Calculated properties

[r²SCAN] CuAgC (R3): calculated band-gap energy = 0.0 eV
[r²SCAN] LuSc₃O₆ (R3, rhombohedral): net magnetization = 0.0 μB per atom
[r²SCAN] Cu₄IrO₄ (Pmm2, orthorhombic) (remark: the magnetic order is undecided): maximum local moment m_max = 0.60 μ_B, Js = 0.02 T, modulus of the electron spin polarization P(EF) = 12 %, energy change from FM to the most stable non-FM ordering = -29 meV per magnetic atom
[r²SCAN] Mn3Pd (R-3m), (20-25) surface: E_vac − EF = 4.3 eV
[r²SCAN] B₂O₂S (P1, triclinic): heat of formation = -1.8 eV/atom
[r²SCAN] NiAl₃Ge₃ (P3̄m1, trigonal): cell volume per atom = 19 A^3/atom
[r²SCAN] Pt₂NiIn (I4/mmm, tetragonal): maximum local moment m_max = 0.90 μ_B, Js = 0.00 T, modulus of the electron spin polarization P(EF) = 0.00 %, energy change from FM to the most stable non-FM ordering = -17 meV per magnetic atom
[r²SCAN] Ti4ON4 (Cm), (001) surface: E_surf = 1.2 J m-2